| formula | system | theory | remark | initial-state Zn 2p binding-energy shift caused by the defect (mean over 4 atoms 1.9 Å from the defect's centre) [eV] | initial-state O 1s binding-energy shift caused by the defect (one atom 2.9 Å from the defect's centre, the lower in value of 2 sorts there) [eV] | initial-state O 1s binding-energy shift caused by the defect (one atom 2.9 Å from the defect's centre, the higher in value of 2 sorts there) [eV] | initial-state O 1s binding-energy shift caused by the defect (one atom 3.1 Å from the defect's centre) [eV] | initial-state O 1s binding-energy shift caused by the defect (one atom 3.2 Å from the defect's centre) [eV] | initial-state O 1s binding-energy shift caused by the defect (mean over 2 atoms 3.3 Å from the defect's centre) [eV] |
|---|---|---|---|---|---|---|---|---|---|
| amorphous Al2O3 on amorphous InGaZn4O7 | O vacancy with added N (charge -1; 2.1 Å into the amorphous InGaZn4O7 from the interface; nearest its centre are N at 0.0 Å, Zn at 1.9 Å and Zn at 1.9 Å) in a stack | PBEsol on HSE06 geometries | atoms' shifts narrowly missed their lab check; one small model of the interface | -0.42 | -0.49 | -0.41 | -0.39 | -0.24 | -0.27 |